{"formula": "amorphous InGaZnO4 (cooled at 270 K/ps)", "case": "Ga atom (bonded to 4 O; 3.44 Å from the defect) at interstitial H (charge +1; as a hydroxyl; nearest metals Zn at 2.6 Å, Zn at 2.6 Å, Zn at 2.7 Å, In at 2.9 Å and Ga at 3.1 Å)", "xc": "HSE06 on r2SCAN geometries", "remark": "such values missed their lab check; a learned potential made the glass", "⁷¹Ga NMR quadrupolar coupling parameter C_Q [MHz]": 31.1}